First-principles data

formula  space group  system  method  electron work function [eV]
Zr2Al5Si  P21/m  (10-2) surface  r²SCAN  4.15
CoFe5B2(100) surface  Pmn21  -  r²SCAN  3.74
Pa3C(011) surface  Immm  -  r2SCAN+rVV10  3.20
La2CaSi2S2(01-18) surface  R-3m  -  r²SCAN  3.25